Within HSE06 hybrid DFT, CaGeVO₅ in C2/c is found to have a calculated lowest direct bandgap of 2.43 eV. Within r2SCAN+U, lanthanum cobalt tin oxide (La₂CoSnO₆) in P2₁/c is found to have a calculated lowest direct bandgap of 3.43 eV and a calculated E_gap with SO coupling of 3.42 eV. Within r2SCAN+rVV10, PtSBr₂ in P1̄ is found to have a calculated lowest direct bandgap of 1.64 eV and a calculated E_gap with SO coupling of 1.57 eV. Within HSE06 hybrid DFT, Ag₂Mn₂Fe(PO₄)₃ in C2 is found to have a calculated lowest direct bandgap of 1.89 eV. the Cs-Hg-Zn-Bi compound Cs₄Hg₂ZnBi₂ in C2/m was studied in r2SCAN+rVV10, where its calculated lowest direct bandgap equals 1.09 eV and its calculated E_gap with SO coupling equals 0.52 eV. Within HSE06 hybrid DFT, iridium thallium lead hydride (IrTlPbH₆) in P3m1 is found to have a calculated lowest direct bandgap of 2.88 eV, a calculated E_gap with SO coupling of 2.55 eV and a calculated spin-orbit-corrected direct band-gap energy of 2.67 eV. Within HSE06 hybrid DFT, AcMg3P3 in R-3 is found to have a calculated lowest direct bandgap of 2.37 eV, a calculated E_gap with SO coupling of 1.98 eV and a calculated spin-orbit-corrected direct band-gap energy of 2.36 eV. Rb₂TcCl₄F₂ in C2/m was studied in HSE06 hybrid DFT, where its calculated lowest direct bandgap equals 3.22 eV. Within HSE06 hybrid DFT, holmium platinum iodide (Ho₇PtI₁₂) in R3̄ (remark: 4f levels left out) is found to have a calculated lowest direct bandgap of 0.55 eV and a calculated E_gap with SO coupling of 0.47 eV. ordered Rb₂AuI₀.₅Cl₀.₅ in P2/m was studied in HSE06 hybrid DFT, where its calculated lowest direct bandgap equals 3.28 eV, its calculated E_gap with SO coupling equals 3.24 eV and its calculated spin-orbit-corrected direct band-gap energy equals 3.24 eV. Within HSE06 hybrid DFT, lithium scandium plutonium sulfide (Li₂ScPuS₄) in P2/m is found to have a calculated lowest direct bandgap of 1.47 eV. Within GW (G0W0@r2SCAN), calcite-type aluminium orthoborate is found to have a calculated lowest direct bandgap of 9.57 eV, a quasiparticle renormalization factor Z at the VBM of 0.82 and a QP renormalization factor Z_CBM of 0.86. Within r2SCAN meta-GGA, NaPrP₂S₆ in P2₁/c (remark: 4f levels left out) is found to have a calculated lowest direct bandgap of 3.24 eV. Within HSE06 hybrid DFT, lithium magnesium vanadium oxide (Li₂MgVO₄) in P2/m is found to have a calculated lowest direct bandgap of 3.15 eV. Within HSE06 hybrid DFT, cerium praseodymium bromide (CePrBr₅) in P2₁/m (remark: 4f levels left out) is found to have a calculated lowest direct bandgap of 1.26 eV. samarium bismuth oxide (Sm₃BiO₃) in C2/m was studied in HSE06 hybrid DFT (remark: 4f levels left out), where its calculated lowest direct bandgap equals 1.12 eV, its calculated E_gap with SO coupling equals 0.66 eV and its calculated spin-orbit-corrected direct band-gap energy equals 1.00 eV.